DFT results

At the r2SCAN-D4//ωB97X-D3(BJ) level, dissociative electron attachment to gas-phase GeH3(SiH3) yielding GeH2(SiH3)⁻ + H (remark: not checked against measurements) shows a thermochemical threshold at 0 K of 1.40 eV.
According to r2SCAN meta-GGA, the H interstitial at the coincidence-lattice interface between Si-terminated CoSi2(111) and Ru(0001) (lowest-energy site, 1 solute per 0.86 nm², 7:13 coincidence of surface cells, 5.2° rotation, Ru strained 2% and 2%) (remark: an idealized interface, with no sites tried inside the Ru) has a r_min(H–Ru) measured from the solute of 1.86 Å, a Bader partial charge of the H impurity atom of -0.22 e and a Voronoi atomic volume of segregated H of 7.9 Å³.
At the LAK + Landauer transport level, the fcc Cu(111) / 1 atomic plane of bcc Mo(110) / fcc Cu(111) junction (listed from the bottom up, matched at 10:8:10 surface cells, strained by up to 1.1%, each crystal's close-packed rows turned from the last one's by 6° then 6°, the two leads aligned) (remark: the same calculation in r2SCAN missed its lab check on sharp joins of pure metals; an idealized interface) shows a resistance–area product (RA) of 0.561 fΩ m², a ⟨R⟩, average electron reflection probability of 38.4 % and a conductance per area from the Landauer formula of 0.6843 ×10¹⁵ S/m².
At the PBE0-D3(BJ) level, the gas-phase reaction GeH3Cl → GeH2 + HCl shows a size of the imaginary frequency along the reaction coordinate at the transition state of 804 1/cm, a d(Ge-H) of the breaking bond in the transition state of 1.703 Å, a d(Ge-Cl) of the breaking bond in the transition state of 2.562 Å and a transition-state Cl-H bond length (bond being formed) of 1.540 Å.
At the ωB97X-D3(BJ) level, the gas-phase TS for protolytic formation of Al(CH3O)(CH3)2 from AlH(CH3)2 and CH3OH with release of H2 (along the singlet reaction coordinate) shows a H–H distance of the bond being formed of 1.06 Å and a Mayer bond order of the forming H-H bond of 0.42.
According to DFT (PBEsol), the 180° domain wall on (010) in polar orthorhombic (Pca21) Hf0.5Zr0.5O2 (with the tetragonal pattern reversed and the polar layers in register, which is locally Pbca, cations ordered in planes that alternate along c, at +1% biaxial strain across the polar axis) (remark: not checked against measurements) has an areal energy density of the domain wall of -4.9 mJ/m², a barrier for the whole wall to move one step, with oxygen staying in its cation tetrahedron of 551.6 mJ/m² and a ΔP across the domain wall with O confined to its cation tetrahedron of 101.8 μC/cm2.
According to B3LYP-D4/C-PCM with 12 explicit outer waters, the [Ce(C4H4O6)(H2O)6]2+ cation in aqueous media (square antiprismatic, singlet, ligand bound by 1 alcohol O and 1 carboxyl O, protonated at alcohol O and carboxyl O; ligand, in any protonation state: L-tartrate) has a mean bond length from Ce to the ligand's alcohol O of 2.100 Å, an average Ce–O(carboxyl) bond length of 2.363 Å, a Ce–water bond distance (avg.) of 2.506 Å, a count of donated hydrogen bonds to outer-sphere water of 11 and a number of H-bonds accepted by the solute from the outer waters of 6.
At the PBE0-D3(BJ) level, the gas-phase reaction SiEtCl3 → SiEtCl2 + Cl shows a reactant Si-Cl distance to the leaving group of 2.042 Å, a total Wiberg-Mayer bond index to the leaving ligand of 0.89, an inverse compliance constant of the breaking bond of 283 N/m, a QTAIM charge of the leaving ligand in the reactant of -0.76 e and a bond snapping energy (electronic, unrelaxed fragments) of 465 kJ/mol.
At the ωB97M-V/SMD//B3LYP-D4 level, the first transition state in the aqueous oxidation of the Si-H bond of Si(OSiH3)(SiH3)(OH)-H (a cluster model of silicon with oxygen) by H2O2 (3 further explicit waters, etchant at 1 mol/L, multistep oxidation; at this point: Si-O forms and H transfer) shows a Wiberg bond order between the central Si and the leaving H of 0.85, an IAO atomic charge at the Si centre of 1.23 e, an IAO atomic charge on the departing H atom of -0.22 e and a bond order (Wiberg) of the nascent Si–O bond of 0.37.
At the HSE06 hybrid DFT level, potassium in an interstitial position (K_i) in cubic InP (F-43m, cubic) (μi = μi(pure element) for every species) (remark: a lower state may be missing; not checked against measurements) shows a defect formation enthalpy with the Fermi energy at midgap of 1.79 eV, a thermodynamically stable charge state at EF = E_VBM + Eg/2 of 1 e and a formation energy E_f of the defect with charge +1 for a Fermi level at the top of the valence band of 1.08 eV.
At the r2SCAN-D4//ωB97X-D3(BJ) level, gaseous MoBr(CO)4 (name: bromotetracarbonylmolybdenum) (remark: not checked against measurements; a ground state's spin is unsure) shows an adiabatic ionization energy of 8.03 eV.
According to r2SCAN+rVV10, a ferroelectric o-phase (Pca21) Hf0.5Zr0.5O2 (001) layer between two grounded Hf (0001) contacts (8 cation planes thick, ordered alloy, hcp Hf strained to fit the film, abrupt single-domain model, polarization counted from cubic fluorite, planes counted from the interface that the polarization points away from) (remark: not checked against measurements; the electrode is strained by up to 5.1%) has a N(EF) in cation plane 1 of 0.085 per eV per cation, a N(EF) in cation plane 2 of 0.0039 per eV per cation, a N(EF) in cation plane 3 of 0.00047 per eV per cation, a N(EF) in cation plane 4 of 5.5e-05 per eV per cation, a N(EF) in cation plane 5 of 0.00014 per eV per cation and a N(EF) in cation plane 6 of 0.0019 per eV per cation.
At the HSE06 hybrid DFT level, a-In-Ga-O (In:Ga = 1:2) containing an O_i defect (site that forms a peroxide in charge state 0, with one O bonded to Ga at 1.97 and 1.99 Å and the other to Ga at 2.13 Å and In at 2.23 Å) (remark: a learned potential made the glass; not checked against measurements, and a related check on crystals missed; the RPA puts such levels lower in energy; one site in one model) shows a charge-state transition level (0/2-) under the CBM of 1.00 eV.
According to B2GP-PLYP-D3(BJ)//ωB97X-D3(BJ), the Ir(CO)2 + F⁻ channel of DEA to gaseous IrF(CO)2 (remark: not checked against measurements) has a thermochemical threshold at 0 K of 1.38 eV.
According to CCSD(T) with measured sublimation enthalpies and rev-vdW-DF2's formation energy of the solid, the reaction 2 RuCp2(g) + 3 SiH3CH3(g) → Ru2Si3(s) + 23/2 C2H2(g) + 15/2 H2(g) has a ΔHr at 298 K of 20.69 eV.
At the r2SCAN meta-GGA level, an In atom (with a share of the trapped electrons; neighbours O at 2.09, 2.19, 2.21 and 2.57 Å; nearest metal In at 2.74 Å; 1.56 Å from the defect) at an O vacancy holding one H (charge -1; as H on metal; the missing O was bonded to 2 In and 1 Ga; nearest metals In at 1.6 Å, In at 2.0 Å, In at 2.9 Å, In at 3.5 Å and Ga at 3.5 Å) in amorphous InGaZnO4 of low density (5.24 g/cm³) (remark: a learned potential made the glass; metals trap two of the electrons, and in HSE06 such forms are almost never as stable as charge +1) shows a change in atomic-sphere s occupancy Δns (same atom, with the defect minus without) of 0.12.
At the vdW-DF2 level, BuOH adsorbed on W(110), with half a layer of O in threefold hollows (2×1) (non-dissociative adsorption, θ = 0.88 nm⁻²) (remark: not checked against measurements) shows an energy of adsorption, negative when adsorption is favorable of -0.89 eV.
According to ωB97M-V//r2SCAN+rVV10, MoOCl4 adsorbed on bare Si(100), with buckled dimers (p(2×2)) (coverage 0.85 per nm², reacted: split into MoOCl2 (on Si) and 2 × Cl (on Si), 2 Mo-Cl bonds opened) (remark: the same calculation in r2SCAN+rVV10 missed its lab check; other products may be lower) has a reaction energy for chemisorption from the gas, with reaction at the surface (negative = exothermic) of -6.32 eV.
According to PBEsol on HSE06 geometries, a C dangling bond (backed by three Si, a C adatom over a second-layer C) (charge 0; spin moment 1 μB; 0.4 Å into the amorphous SiO2 from the interface at the Si face (0001) of 4H-SiC; nearest its centre are C at 0.0 Å, Si at 2.0 Å and Si at 2.0 Å) in a stack of nitrided SiO2 film on the polar 4H-SiC surfaces (remark: atoms' shifts narrowly missed their lab check; one small model of the interface) has a defect-induced C 1s BE shift in the initial-state approximation (one atom, 0.0 Å from the defect center) of 0.26 eV, a defect-induced Si 2p BE shift without final-state effects (mean of 3 atoms 2.0 Å from the defect center) of 0.02 eV, a defect-induced C 1s BE shift in the initial-state approximation (one atom, 2.2 Å from the defect center) of 0.43 eV, a defect-induced O 1s BE shift in the initial-state approximation (one atom, 3.0 Å from the defect center) of -0.08 eV, a defect-induced C 1s BE shift in the initial-state approximation (one atom, 3.4 Å from the defect center) of 0.03 eV and a defect-induced C 1s BE shift without final-state effects (mean of 5 atoms 3.5 Å from the defect center) of 0.01 eV.
According to r2SCAN on r2SCAN+rVV10 geometries, a Si atom (in Cl4Si2; bonded to 2 Cl and Si, and to O of the surface; one of 2 alike) of reacted Si2Cl6 (split into Cl4Si2 (on O) and 2 × Cl (on Mo)) on O-covered Mo(110) (0.50 ML, threefold sites, 2×1) (adsorbate coverage of 0.89 per nm²) (remark: other products may be lower) has a ground-state q_Bader(Si) of 2.28 e, a Bader atomic charge q(Si) in the core-hole final state, hole charge counted of 1.55 e and an increase in the adsorbate's Bader electron population with the core hole (an overestimate of the charge transfer) of 0.69.
At the rev-vdW-DF2 on r2SCAN+rVV10 geometries level, single Na atom on free-standing graphene with a six-atom vacancy (one ring removed) whose 6 edge atoms are each terminated by one H (remark: not checked against measurements) shows a ΔE‡ for passage through the sheet, relative to the landing site of 1.00 eV.
According to ωB97M-V//ωB97X-D3(BJ), loss of a neutral Ba atom on electron ionization of gaseous Ba(OH) to leave OH⁺ and 2 free electrons (remark: not checked against measurements) has a thermochemical threshold at 0 K of 17.37 eV.
At the r2SCAN meta-GGA level, nitrogen in an interstitial position (N_i) in rutile TiO2 (P4_2/mnm, tetragonal) shows a QTAIM charge of the N atom with the defect in the +3 charge state of 0.53 e, a QTAIM charge of the N atom with the defect in the -1 charge state of -0.67 e and a QTAIM charge of the N atom with the defect in the -3 charge state of -1.27 e.
According to r2SCAN+rVV10, antipolar orthorhombic HfO2 (space group Pbca) in which niobium substitutes for 3.12% of the cations and nitrogen for 1.56% of the anions (zero pressure, one Hf31NbO63N SQS) has a Nb effective coordination number of 5.8, an average bond length lav of Nb of 2.047 Å, a Hf effective coordination number of 6.9, an average bond length lav of Hf of 2.134 Å, an O effective coordination number of 3.5 and an average bond length lav of O of 2.132 Å.